Simulation summary

PET-OMat-S (machine-learned potential) run on ZrPd2Sb (P63/mmc) finished: c44 = 44.35 GPa, isotropic Poisson ratio (VRH) = 0.391, longitudinal sound velocity v_l (polycrystalline) = 4.375 km s⁻¹, polycrystalline transverse sound velocity = 1.850 km s⁻¹, Debye temperature Θ_D from the average sound velocity = 233.6 K
HLE17 run on CrIr₂Sn (Fm-3m, no. 225) finished: density of electronic states g(E) within roughly 0.2 eV on either side of the Fermi level = 0.639 states/eV per atom, mean Fermi speed = 2.765 10⁵ m/s, electron spin polarization in an energy window around E_F = 75.38 %, largest on-site spin moment = 3.779 μ_B
HSE06 run on CrBrI₂ (Amm2, no. 38) (remark: not the ground state; doubtful) finished: harmonic mean of the directional hole effective masses = 1.152 m_0
r2SCAN run on InPbIO6 (P312) finished: mean atomic volume = 14.9 Å3/atom